Calculated properties

| Compound | Symmetry | Case | Functional | Remark | Result |
|---|---|---|---|---|---|
| the reaction Hf(N(CH3)2)2(NH3)(Cp)* → Hf(N(CH3)2)2(NH2)(Cp)* + H* on Hf/N-terminated HfN(100) | - | - | rev-vdW-DF2 | the barrier may be too low, as DFT didn't follow the whole path | N-H bond length in the transition state (breaking bond) 1.33 angstrom; imaginary frequency of the transition state (magnitude, rigid slab) 1322 cm^-1; q<sub>Bader</sub>(ads) at the TS -0.67 e; ΔZPE‡ (forward) -0.08 eV |
| bare Ir(111) | - | ordered monolayer of the thiol C12H23F3S (R-SH → RS* + ½ H2, R = 12,12,12-trifluorododecyl), 3.14 molecules per nm², 1 per cell | r²SCAN+rVV10 on rev-vdW-DF2 geometries | not checked against measurements | WF of the uncoated surface 5.64 eV |
| rutile GeO<sub>2</sub> | - | (As<sub>Ge</sub>–V<sub>Ge</sub>) defect complex, charge -2, spin 1/2, about C1 symmetry, nucleus: Ge with 6 O at 1.87 to 1.92 Å, 1.92 Å from the atom with the most spin | PBEsol on HSE06 geometries | the isotropic part lacks core polarization | ⁷³Ge Fermi contact hyperfine interaction 11.2 MHz; ⁷³Ge anisotropic hf coupling A<sub>aniso</sub> (A∥ = A<sub>iso</sub> + 2A_aniso) 0.19 MHz |
| a single Co adatom at a B step (with a triangular microfacet) of Ag(111) | - | - | transition-state theory on PBEsol with r²SCAN+rVV10's prefactor | the same calculation in r2SCAN+rVV10 missed its lab check on barriers | k<sub>edge</sub> per path for hopping along the step foot (T = 25 °C) 3.5e+06 s⁻¹; k<sub>edge</sub> per path for hopping along the step foot (T = 100 °C) 5.1e+07 s⁻¹; k<sub>edge</sub> per path for hopping along the step foot (T = 250 °C) 1.1e+09 s⁻¹; k<sub>edge</sub> per path for hopping along the step foot (T = 400 °C) 6.1e+09 s⁻¹ |
| HCHO(a) → CH<sub>2</sub>(a) + O(a) on Ru(0001) precovered with 1.3 hexafluoroacetylacetonato ligands/nm² | - | 1.59 nm² cell, hfac: hexafluoroacetylacetonate | optB88-vdW//rev-vdW-DF2 | the same calculation in rev-vdW-DF2 missed its lab check on clean surfaces' barriers | reaction barrier measured from the adsorbed reactant 0.94 eV; E<sub>TS</sub> − E(separately adsorbed products) 2.09 eV |
| TiN/Al<sub>0.67</sub>Sc<sub>0.33</sub>N/TiN stack in short circuit ((0001)-oriented wurtzite film, Ti-terminated (111) electrodes) | - | 8 cation planes thick, ordered alloy with zigzag chains of the rarer cation, rock-salt TiN strained to fit the film, single domain, with Ga in place of all the outermost cations at its top interface, at the top electrode | PBEsol with a finer k-mesh on r²SCAN+rVV10 geometries | the same calculation in r2SCAN+rVV10 missed its lab check; the electrode is strained by up to 5.6%; an interface reacted; carriers spilled into the film in r2SCAN+rVV10, so barriers and fields reflect a pinned band edge, not the interface; includes any change in the interface's bonding | electron barrier with polarization pointing away from the electrode minus that with it pointing toward the electrode -1.18 eV |
| one Si atom on free-standing monolayer h-BN with a four-atom hole (one N and its three neighbours) whose 6 rim atoms are replaced by O | - | where it lands | r²SCAN+rVV10 | - | separation from the middle plane of the host sheet 1.31 angstrom; Bader charge on Si 0.99 e; distance from the guest Si to the nearest O atom in the sheet 1.88 angstrom; distance from the guest Si to the nearest B atom in the sheet 2.06 angstrom; largest shift in position of a sheet atom 0.54 angstrom |
| reaction WOF4(g) + SiH(CH3)3(g) → W(s) + SiF4(g) + CO(g) + H2(g) + 2 CH4(g) | - | - | ωB97M-V with measured sublimation enthalpies | this method missed its lab check | Δ<sub>r</sub>H(298 K) -2.40 eV |
| Cu | Fm-3m | dissolved Y | r2SCAN | this method missed its lab check on differences between solutes | equilibrium vacancy-mechanism diffusion activation energy Q, measured from its lowest-energy site 1.29 eV |
| amorphous In-Ga-Zn-O (In:Ga:Zn = 1:3:2) | - | O atom (bonded to 1 In, 1 Ga and 1 Zn at 1.81 to 2.16 Å), melt-quench model no. 6, without defects | LAK on r²SCAN geometries | such values missed their lab check; a learned potential made the glass | nuclear quadrupole coupling constant C_Q of ¹⁷O 4.77 MHz |
| surface-fluorinated rutile SnO<sub>2</sub>(110) (4.7 F_t and 4.7 F_br per nm²) | - | O atom (in Cl2MoO2; bonded to Mo) of reacted MoO2Cl2 (turned into Cl2FMoO2 (with F from the slab, on F and Sn)), surface concentration Γ = 0.78 nm⁻² | HSE06 ΔSCF on r²SCAN+rVV10 geometries | its lab check passed, but had no case like this; other products may be lower | O 1s BE (vs. E<sub>vac</sub> of the adsorbate-free surface, one-point calibration to experiment) 538.03 eV; O 1s chemical shift referenced to the substrate's own O 1s line -0.72 eV |
| the aqueous cleavage of the Si-N bond of Si(NH2)2(OH)-NHSiH3 (a cluster model of silicon nitride) by HF2⁻ | - | no further explicit waters, etchant at 1 mol/L, associative path | DLPNO-CCSD(T)/CBS//B3LYP-D4 plus ωB97M-V/SMD solvation | this method missed its lab check; the change with temperature is unreliable; probably overstates the barrier, as another protonated group would leave first; with so few waters the barrier may be far off; ωB97M-V's Si-N barriers are far below those from measured etch rates | per-bond log10 TST rate (rate in s⁻¹) for 1 M etchant at T = 80 °C 2.2 |